DFT results

## Si-H-terminated α-cristobalite SiO2(101) (4.9 groups/nm²), reaction Ru(PhEt)(Et-chd) → Ru(PhEt)* + Et-chd (with further changes of bonds; Ru(PhEt)(Et-chd) = (1-ethyl-1,4-cyclohexadiene)(ethylbenzene)ruthenium), 1.63 nm² slab cell, gas phase at 10 Pa
transition-state theory on HSE06-D3(BJ)//r²SCAN+rVV10 results
remark: r2SCAN+rVV10 missed its lab check on sticking probabilities; a lower path may exist; an upper limit; from a constrained structure, not a true saddle; other bonds change too; with estimated vibrations
log10(r_net / s⁻¹) per site at 150 °C, competing reactions neglected: -9.2
log10(r_net / s⁻¹) per site at 250 °C, competing reactions neglected: -7.6
log10(r_net / s⁻¹) per site at 350 °C, competing reactions neglected: -6.4
log10(r_net / s⁻¹) per site at 450 °C, competing reactions neglected: -5.6

## W (110), bare, reaction Ru(acac)3 → C15H20O6Ru* + H* (by C-H scission; Ru(acac)3 = tris(acetylacetonato)ruthenium), 1.48 nm² slab cell, gas phase at 10 Pa
transition-state theory on rev-vdW-DF2//r²SCAN+rVV10 results
remark: this method missed its lab check on sticking probabilities; a lower path may exist; assumes that the H is carried off; crowded by its periodic images; the adsorbed molecule has a nearly broken bond
log10(r_net / s⁻¹) per site at 150 °C, competing reactions neglected: -7.6
log10(r_net / s⁻¹) per site at 250 °C, competing reactions neglected: -3.4
log10(r_net / s⁻¹) per site at 350 °C, competing reactions neglected: -0.5
log10(r_net / s⁻¹) per site at 450 °C, competing reactions neglected: 1.6

## clean (100) surface of TiN, reaction Mo(CO)6 → Mo(CO)5* + CO* at a full inhibitor layer of CF3COOH (bound by CF3COOH → C2O2F3* + ½ H2; 5.6 per nm²), 1.78 nm² slab cell, gas phase at 10 Pa
transition-state theory on r²SCAN+rVV10 results
remark: not checked against measurements; a surface atom is drawn up, over an unknown barrier; from a constrained structure, not a true saddle; the final products' energy is unknown; with estimated vibrations
log10(r_net / s⁻¹) per site at 150 °C, competing reactions neglected: -53.0
log10(r_net / s⁻¹) per site at 250 °C, competing reactions neglected: -43.2
log10(r_net / s⁻¹) per site at 350 °C, competing reactions neglected: -36.6

## amorphous HfO2 film surface with an areal OH density of 6.7/nm², reaction O-H* + HfCp(NMe2)3 → O-Hf(C5H5)(NMe2)2* + HNMe2 (HfCp(NMe2)3 = (cyclopentadienyl)tris(dimethylamido)hafnium) at a full inhibitor layer of octylphosphonic acid (bound by OctPO3H2 + OH* → PC8H17O3* + H* + H2O; 5.0 per nm²), less one molecule per cell,, 1.19 nm² slab cell, gas phase at 10 Pa
transition-state theory on HSE06-D3(BJ)//r²SCAN+rVV10 results
remark: not checked against measurements; from a constrained structure, not a true saddle; one patch of a glass that a learned potential made; the final products' energy is unknown; the reference layer relaxed to a lower form; with estimated vibrations
log10(r_net / s⁻¹) per site at 150 °C, competing reactions neglected: -90.8
log10(r_net / s⁻¹) per site at 250 °C, competing reactions neglected: -74.8
log10(r_net / s⁻¹) per site at 350 °C, competing reactions neglected: -63.9